Simulation summary

Crystal  Space group  System  Theory  Remark  Result
(20-21)[1-210] symmetric tilt grain boundary in AlB2-type TiB2  -  -  DFT-r2SCAN  -  radius of the largest interstitial hole, to the nearest nucleus 1.74 Å
Al(Me-amd)(CH3) adsorbed on Rh(111)  -  Me-amd: N,N'-dimethylacetamidinate  optB88-vdW//rev-vdW-DF2  the same calculation in rev-vdW-DF2 missed its lab check  energy of formation from Al(s), CH4(g), NH3(g) and H2(g) 1.06 eV
amorphous WO3 surface (4.1 OH nm⁻²) representing the native oxide on W compared with the amorphous SiO2 surface (4.1 OH nm⁻²)  -  initial uptake of bis(cyclopentadienyl)dimethylhafnium with no inhibitor, 10 Pa precursor partial pressure  transition-state theory on r²SCAN+rVV10 (no better than guessing on published processes)  this method missed its lab check on sticking probabilities; first steps on ideal surfaces, not a film's selectivity; one patch of a glass that a learned potential made; the slab has a lower form; this approach missed its lab check on selectivity  log₁₀ of the uptake selectivity ratio, oxidized W over SiO2, at 150 °C 0.0; log₁₀ of the uptake selectivity ratio, oxidized W over SiO2, at 250 °C 0.0; log₁₀ of the uptake selectivity ratio, oxidized W over SiO2, at 350 °C 0.2
breaking of the silicon–oxygen bond of Si(OSiH3)F2-OSiH3, a cluster mimicking SiO2, by the F⁻ anion with the NH4⁺ cation in water  -  extra explicit H2O: 3, etchant: 1 mol/L, preassociated, mechanism: associative  PBE0-D3(BJ)/SMD//B3LYP-D4  this method missed its lab check; in ωB97M-V/SMD it lies below a neighboring minimum, so is no barrier from that side  ΔG‡(TS1) vs. separated reactants (Si–F formation, 25 °C) 22.1 kJ/mol; TS4 Gibbs energy ΔG referenced to the separate reactants at 25 °C (Si–O bond rupture) 39.9 kJ/mol
a-HfO2 (6.7 OH/nm²)  -  1,3-dimethylimidazol-2-ylidene adsorbed, simulation cell cross-section 1.19 nm²  r²SCAN+rVV10  one patch of a glass that a learned potential made  shortest C–Hf distance between the molecule and the surface (C in the molecule, Hf in the surface) 2.48 Å; net Bader charge on the adsorbed molecule 0.09 e
gas-phase dissociative ionization e⁻ + Rh(EtCp)(CO) → Rh(CO) + EtCp⁺ + 2 e⁻  -  -  ωB97M-V//ωB97X-D3(BJ)  not checked against measurements; a ground state's spin is unsure  thermochemical threshold at 0 K 10.79 eV
clean Si(001)-(2×1) surface  -  reaction GeH2(g) → GeH2* (addition to dangling bonds; the Ge atom bridges the two sites) at neighbouring atoms of two dimers in one row (bare Ge and bare Ge), periodic surface cell, 2.36 nm²  r²SCAN+rVV10  not checked against measurements; a state with two lone dangling bonds may have a lower, spin-polarized form  E(product) − E(separated reactants) -2.72 eV
hydroxylated α-Al2O3(0001), with 15.3 bridging OH per nm²  -  band of the O-H stretch of OH bonded to two Al (the higher in wavenumber of 2 such; 2 modes per cell) at the reacting site before the step O-H* + Hf(MeCp)2Me(OMe) → O-Hf(MeCp)2(OMe)* + CH4, 1.4 nm² cell  rev-vdW-DF2  -  d_avg of the bonds involved in the stretching mode 0.968 Å
Al3Sc  Pm-3m, cubic  Ru atom occupying a Sc lattice site (Ru_Sc)  DFT-PBEsol  not checked against measurements  formation energy above that of the most favorable Ru site, at the Al-rich extreme where the formation energy of a native defect falls to zero 0.00 eV; formation energy above that of the most favorable Ru site, at the Sc-rich extreme where the formation energy of a native defect falls to zero 2.82 eV; ΔEf relative to the most stable Ru site (midpoint chemical potentials) 1.13 eV
pristine Cu(111)  -  Cl atom (bonded to 3 Cu of the surface; one of 2 alike) of reacted GeCl2 (split into Ge (on Cu) and 2 × Cl (on Cu)), surface concentration Γ = 1.14 nm⁻²  RPBE ΔSCF on r²SCAN+rVV10 geometries  not checked against measurements; other products may be lower  Cl 2p3/2 binding energy plus the adsorbate-free surface's work function minus the 2p3/2 binding energy of Cl bonded to Ge in gaseous GeCl2 -2.61 eV
decomposition of surface-bound CHNH to surface-bound HCN and hydrogen adatom on Ru(10-11)  -  -  harmonic transition-state theory on RPBE//rev-vdW-DF2  -  log10(k1/s⁻¹), forward step, T = 200 °C 2.6; log10(k1/s⁻¹), forward step, T = 300 °C 4.6; log10(k1/s⁻¹), forward step, T = 400 °C 5.9; log10 of the reverse rate coefficient in s⁻¹ per surface site at 300 °C, for unit coverages of the reacting species 3.4
amorphous InGaZnO4 generated with a cooling rate of 270 K/ps  -  O atom (bonded to 2 In, 1 Ga and 1 Zn at 1.90 to 2.28 Å), no defects, quench #7  HSE06 on r²SCAN geometries  such values missed their lab check; a learned potential made the glass; the sign means little, as η is near 1  NQCC C_Q for ¹⁷O 2.10 MHz
the reaction TiNCl2* → TiCl2* + N* on N/Ti-terminated TiN(100)  -  -  rev-vdW-DF2  -  Ti-N bond length in the transition state (breaking bond) 3.04 Å; transition-state imaginary-mode wavenumber with immobile slab atoms, sign dropped 59 cm^-1; net QTAIM charge on the adsorbate in the transition state -0.77 e; E_ZPE(TS) − E_ZPE(IS) -0.03 eV
cubic Y2O3  Ia-3  interstitial Mo  DD-RSH-CAM  a lower state may be missing; this method missed its lab check on levels  zero-phonon transition energy for hole capture by the q = +2 defect 4.16 eV; relaxation energy E_rel (hole capture, initial charge +2) 1.08 eV; ⟨ħω⟩ (h⁺ capture, initial q = +2) 61 meV; Huang–Rhys factor (lower bound) for hole capture in the +2 charge state 17.7; classical barrier for nonradiative hole capture in charge state +2 2.21 eV; peak photon energy emitted if hole capture by the +2 charge state is radiative 3.09 eV
pristine Co(0001)  -  ordered monolayer of the alcohol C8H18O (R-OH → RO* + ½ H2, R = octyl), coverage 5.44 molecules nm⁻², 2 per surface cell  optB88-vdW on rev-vdW-DF2 geometries  not checked against measurements; noisy by about 0.05 eV  bare-surface work function Φ0 5.23 eV
stack of Si3N4 on the polar faces of Al0.25Ga0.75N  -  Al0.25Ga0.75N/Si3N4 interface no. 2, Al0.25Ga0.75N (000-1) N-face  DFT-HSE06  one small model of the interface; this method missed its lab check  ΔEv (Al0.25Ga0.75N VBM − a-Si3N4 VBM) -0.50 eV; conduction band edge offset between Al0.25Ga0.75N and amorphous Si3N4 (positive when the Al0.25Ga0.75N edge is lower) 1.22 eV
extra ruthenium atom in phosphosilicate glass with a 1:8 P-to-Si ratio  -  electron chemical potential at midgap  DD-PBE0 on r²SCAN geometries  not checked against measurements; the glass is a bond-switching model  stable charge state q 1 e
quartz (SiO2)  P3221, trigonal  O vacancy adjacent to a Hf atom occupying a Si lattice site (V_O–Hf_Si), charge -1, spin 1/2, about C1 symmetry, nucleus: O with 1 Si at 1.58 Å and 1 Hf at 1.97 Å, 1.97 Å from the atom with the most spin  r²SCAN on HSE06 geometries  a lower, rearranged state exists  CQ(¹⁷O) -2.25 MHz; net unpaired spin inside the atomic Voronoi polyhedron 0.048 electrons
one O atom on free-standing monolayer 1H-MoS2 with O in place of one S of the upper face  -  -  rev-vdW-DF2 on r²SCAN+rVV10 geometries  r2SCAN+rVV10 missed the one such barrier measured; bonds of the sheet break open; the atom probably desorbs more easily than it passes; changing places with one of the sheet's atoms may be far easier; partly strain, at r2SCAN+rVV10's lattice constant  barrier to pass through the sheet from where it lands (from above) 3.22 eV; barrier to pass through the sheet from where it lands (from below) 3.25 eV
gaseous IrF4  -  10 Pa in 100 Pa N2  unimolecular rate theory on CCSD(T)//PBE0-D3(BJ)  the same calculation in ωB97M-V missed its lab check on main-group rates; the program warned about an electronic state  decadic logarithm of the maximum total rate coefficient for single-step unimolecular decomposition in s⁻¹ at 100 °C -35.5; decadic logarithm of the maximum total rate coefficient for single-step unimolecular decomposition in s⁻¹ at 200 °C -24.9; decadic logarithm of the maximum total rate coefficient for single-step unimolecular decomposition in s⁻¹ at 300 °C -18.1; decadic logarithm of the maximum total rate coefficient for single-step unimolecular decomposition in s⁻¹ at 400 °C -13.4
Sb-doped stepped Mo(321) (one dopant atom on the Mo site 4.0 Å below the surface)  -  -  r²SCAN+rVV10 on rescaled rev-vdW-DF2 geometries  the same calculation in rev-vdW-DF2 missed its lab check on pure metals  substitution energy of Sb for Mo (Sb referenced to gas-phase SbH3 minus 3/2 H2, Mo to solid Mo) -0.61 eV
gaseous BiMe3  -  name: trimethylbismuth  ωB97M-V//ωB97X-D3(BJ)  not checked against measurements  vertical ionization energy 8.36 eV
anatase TiO2 supercell of 8 formula units with 1 Er substituting for Ti and 1 F for O  -  lowest-energy configuration found, zero stress, space group Cm, ideal anatase axes with a ≤ b  DFT (LDA)  the same calculation in PBEsol on the r2SCAN+rVV10 structure missed its lab check  electronic dielectric constant along a 5.80; high-frequency dielectric constant along b 6.27; high-frequency dielectric constant along c 5.68
amorphous In-Ga-Zn-O (In:Ga:Zn = 2:1:1)  -  Zn atom (with a share of the trapped electrons; neighbours O at 1.88 and 2.03 Å; H at 1.76 Å; nearest metal In at 2.68 Å; 1.47 Å from the defect) at an O vacancy holding one H (charge -1; as H on metal; the missing O was bonded to 2 In and 2 Zn; nearest metals Zn at 1.5 Å, In at 2.1 Å, In at 2.2 Å, Zn at 2.4 Å and In at 3.4 Å)  LAK on r²SCAN geometries  such values missed their lab check; a learned potential made the glass; it may ionize in a larger cell; metals trap two of the electrons, and in HSE06 such forms are almost never as stable as charge +1  zinc-67 quadrupolar coupling C_Q -17.4 MHz; electric-field-gradient (EFG) asymmetry η 0.81